DFT results

Within DFT-PBEsol, ZnMnPd6 [P4/mmm, tetragonal] is found to have a calculated band gap of 0.0 eV.

C6HI2N3O6 [C2, monoclinic] (external pressure of 1.5 GPa) was studied in HSE06+D3, where its calculated band gap equals 2.8 eV.

HfZrO4 [Cmmm, orthorhombic] was studied in DD-PBE0, where its calculated band gap equals 5.6 eV.

HfCuSi [P6_3/mmc, hexagonal] was studied in HSE12s, where its calculated band gap equals 0.0 eV.

Within HSE06+D3(BJ), C26H12Br4GaS14 [P2_1/m, monoclinic] ((001) biaxial strain, ε = -0.8%) is found to have a calculated band gap of 0.0 eV.

Experimentally, unstrained Cd3PCl3 (phase not stated) has an optical gap of 2.7 eV (UV-visible absorption). Cd3PCl3 [Pm, monoclinic] (keeping the Cd3AsCl3 lattice) was studied in DD-PBE0, where its calculated band gap equals 2.9 eV.

alpha-KrF2 (external pressure of 0.5 GPa) was studied in GLLB-SC, where its calculated band gap equals 5.8 eV.

C9H8INO2S [P-1, triclinic] (external pressure of 6 GPa) was studied in HSE06+D3(BJ) (remark: doubtful: the cell isn't fully relaxed), where its calculated band gap equals 3.1 eV.